Computed values

Mo(110) with its terrace covered by 3.6 F per nm², etch step *MoOF3 + *F → MoOF4(g) (the Mo is an adatom, and takes F from the terrace), cell area 1.12 nm²; RPBE//r2SCAN+rVV10 (remark: not checked against measurements; other bonds change too); reaction energy including product desorption 2.44 eV; energy change of the surface reaction up to the adsorbed products, without desorption 0.29 eV; E_des(product) 2.15 eV; desorption energy of the gaseous product from its lowest adsorbed form found 2.03 eV
BPSG with an atomic ratio B:P:Si = 3:2:14 (modeled as Si28B6P4O75), reaction B-O + HF → B-F + H-O of one molecule with one B-O bond, at one 1.37 Å bond between the attacked B (bonded to 3 O) and the leaving O (bonded to 1 B and 1 Si, bond angle 127°), selected for its low transition state; PBE0-D3(BJ) on r2SCAN+rVV10 geometries (remark: the same calculation in r2SCAN+rVV10 missed its lab check on reaction energies; the glass is a bond-switching model); product-state energy with the free molecule plus empty glass as the zero of energy (negative = more stable) -0.48 eV
clean ruthenium (0001) surface, reaction Hf(MeCp)2Me(OMe) → C14H19HfO* + H* (by C-H scission; Hf(MeCp)2Me(OMe) = methoxo(methyl)bis(methylcyclopentadienyl)hafnium) at a full inhibitor layer of pyridine (bound by pyridine → pyridine*; 2.5 per nm²), less one molecule per cell,, supercell area of 1.57 nm²; r2SCAN+rVV10 (remark: not checked against measurements); ΔE_r for forming the adsorbed products from the non-interacting reactants -2.15 eV
CH2OH* → CHOH* + H* on W(110); RPBE//rev-vdW-DF2 (remark: not checked against measurements); ΔE of reaction with adsorbates at infinite separation -0.30 eV
*AlFI3 → *AlI3 + *F on Al3Ta(110) (Al-terminated); rev-vdW-DF2 (remark: this method puts whole depositions too far uphill; an adsorbate has partly split); ΔE of reaction with adsorbates at infinite separation -0.41 eV
elementary step NH2* + O* → NH* + OH* on Al/Rh-terminated RhAl(110); RPBE//rev-vdW-DF2 (remark: not checked against measurements); ΔE of reaction with adsorbates at infinite separation 0.21 eV
a-SiO2 slab with 4.1 surface OH per nm², reaction O-H* + HfI4 → O-HfI3* + HI at a full inhibitor layer of acetic acid (bound by AcOH + OH* → C2H3O2* + H2O; 3.4 per nm²), less one molecule per cell,, supercell area of 1.45 nm²; rev-vdW-DF2//r2SCAN+rVV10 (remark: not checked against measurements; one patch of a glass that a learned potential made; the separated products may be too high; the slab has a lower form); energy of the separated products relative to the separated reactants -0.74 eV
bare C54-phase TiSi2(001), reaction C3H9Si* + H2 → C3H10Si + H* at a full inhibitor layer of (dimethylamino)trimethylsilane (bound by SiMe3(NMe2) → SiC3H9* + C2H6N*; 1.3 per nm²), supercell area of 1.57 nm²; r2SCAN+rVV10 (remark: this method missed its lab check on layers' densities and losses; the slab has a lower form); energy of the separated products relative to the separated reactants 0.49 eV
CCHCHCHCHC* → CCHCHCCHC* + H* on Rh(111); RPBE//rev-vdW-DF2 (remark: not checked against measurements); ΔE of reaction with adsorbates at infinite separation 0.29 eV
dissociation of adsorbed SiHCl into adsorbed SiH and Cl on the Ni/Si-terminated NiSi(111) surface; optB88-vdW//rev-vdW-DF2 (remark: not checked against measurements); ΔE of reaction with adsorbates at infinite separation -0.83 eV
reaction of Ti(N(CH3)2)2Cl2* with Al(CH3)2* to give Ti(N(CH3)2)2Cl* and Al(CH3)2Cl* on Al-terminated γ-TiAl(110); rev-vdW-DF2 (remark: this method puts whole depositions too far uphill); ΔE of reaction with adsorbates at infinite separation -0.12 eV
CH2C* → CHC* + H* on Ir(211); r2SCAN+rVV10//rev-vdW-DF2 (remark: not checked against measurements); ΔE of reaction with adsorbates at infinite separation -0.75 eV
clean Si(001)-2×1 whose outermost atomic layer is As, reaction Sb (adatom) + As (top layer) → Sb (top layer) + As (adatom) (an adatom's exchange into the top layer), surface supercell of 2.36 nm²; r2SCAN+rVV10 (remark: not checked against measurements); energy of reaction 1.26 eV; ΔE_r to the product at the lowest-energy site found 0.38 eV
SiH3OCH3(a) → CH3O(a) + SiH3(a) at the Si-terminated TaSi2(10-12) surface; optB88-vdW//rev-vdW-DF2 (remark: not checked against measurements); ΔE of reaction with adsorbates at infinite separation -0.43 eV
H-free a-SiO_xC_y with 9 at.% C (cell composition Si42C10O64), reaction Si-C + HF → Si-F + H-C of one molecule with one Si-C bond, cleavage of one 2.05 Å bond chosen for a low-lying transition state, between an attacked Si bonded to 2 O and 2 C and a leaving C bonded to 4 Si at 100°, 101° and 113° to the cleaved bond; PBE0-D3(BJ) on r2SCAN+rVV10 geometries (remark: the same calculation in r2SCAN+rVV10 missed its lab check on reaction energies; the glass is a bond-switching model); product-state energy with the free molecule plus empty glass as the zero of energy (negative = more stable) -1.29 eV
clean copper (111) surface, reaction CH3S* + H2 → MeSH + H* at a full inhibitor layer of methanethiol (bound by MeSH → CH3S* + ½ H2; 6.1 per nm²), supercell area of 1.48 nm²; r2SCAN+rVV10 (remark: this method missed its lab check on layers' densities and losses); ΔE_r for forming the adsorbed products from the non-interacting reactants 0.49 eV; energy of the separated products relative to the separated reactants 1.16 eV; reaction energy from the separated reactants to the separated products, with the surface annealed 0.91 eV; energy of desorption of the volatile product 0.67 eV
a-HfO2 slab with 6.7 surface OH per nm², reaction O-H* + Hf(NMe2)4 → O-Hf(NMe2)3* + HNMe2 (Hf(NMe2)4 = tetrakis(dimethylamido)hafnium) at a full inhibitor layer of 1,2,4-triazole (bound by triazole + OH* → C2H2N3* + H2O; 4.2 per nm²), less one molecule per cell,, supercell area of 1.19 nm²; rev-vdW-DF2//r2SCAN+rVV10 (remark: not checked against measurements; one patch of a glass that a learned potential made); ΔE_r for forming the adsorbed products from the non-interacting reactants -1.40 eV; energy of the separated products relative to the separated reactants -1.12 eV
Si0.5Ge0.5(100)-(2×1), with one H on each dimer atom, etch step (*Ge)GeH3 + H(g) → *Ge• + GeH4(g) (H• breaking the last Ge-Ge back bond; once the site has reacted with 2 H2), 1.22 nm² cell; rev-vdW-DF2//r2SCAN+rVV10 (remark: not checked against measurements; its electronic state is in doubt; one random arrangement of the alloy); energy of the adsorbed product state with respect to the separated reactants -1.82 eV; E_des(product) 0.24 eV
dissociation of CH2CHCHCH* into CHCHCHCH* and H* on Si-terminated hexagonal MoSi2(10-11); RPBE//rev-vdW-DF2 (remark: not checked against measurements); ΔE of reaction with adsorbates at infinite separation -0.01 eV
2×1-reconstructed Si(100) with both atoms of each dimer terminated by one H apiece, reaction Si-H* + SiMe3(NMe2) → Si-NMe2* + SiHMe3 (SiMe3(NMe2) = (dimethylamino)trimethylsilane), supercell area of 1.18 nm²; optB88-vdW//r2SCAN+rVV10 (remark: not checked against measurements); ΔE_r for forming the adsorbed products from the non-interacting reactants -0.48 eV; energy of the separated products relative to the separated reactants -0.11 eV; energy of desorption of the volatile product 0.37 eV
process MoO(NH)(OH)(a) → MoO(H2O)N(a) on a β-Mo2N(001) slab terminated by Mo/N; rev-vdW-DF2 (remark: this method puts whole depositions too far uphill); ΔE of reaction with adsorbates at infinite separation 0.98 eV
AlH2(CH3)(a) → AlH2(a) + CH3(a) at the Al-terminated Al3Ti(110) surface; optB88-vdW//rev-vdW-DF2 (remark: this method puts whole depositions too far uphill); ΔE of reaction with adsorbates at infinite separation 0.54 eV
hydroxylated m-ZrO2(-111) surface (4.5 bridging OH/nm²), reaction O-H* + Ru(tmm)(CO)3 → O-Ru(CO)3(tmm·H)* (Ru(tmm)(CO)3 = tricarbonyl(trimethylenemethane)ruthenium) at a full inhibitor layer of trimethoxy(propyl)silane (bound by Si(nPr)(OMe)3 + H* → SiC5H13O2* + CH4O; 2.3 per nm²), less one molecule per cell,, supercell area of 1.33 nm²; r2SCAN+rVV10 (remark: not checked against measurements); ΔE_r for forming the adsorbed products from the non-interacting reactants -0.31 eV
IrH(PF3)* → IrH* + PF3* on Si-terminated IrSi(011) (lattice parameters b < a < c); optB88-vdW//rev-vdW-DF2 (remark: this method puts whole depositions too far uphill); ΔE of reaction with adsorbates at infinite separation 1.03 eV
splitting of Si3H8* into SiH3SiH2* + SiH3* on the mixed cobalt/silicon-terminated CoSi(100) surface; r2SCAN+rVV10//rev-vdW-DF2 (remark: not checked against measurements; an adsorbate has partly split; the slab's lower magnetic state isn't used); ΔE of reaction with adsorbates at infinite separation -0.43 eV
decomposition of surface-bound SiF2 to SiF* and F* on Ru/Si-terminated CsCl-type RuSi (110); RPBE//rev-vdW-DF2 (remark: not checked against measurements); ΔE of reaction with adsorbates at infinite separation 0.76 eV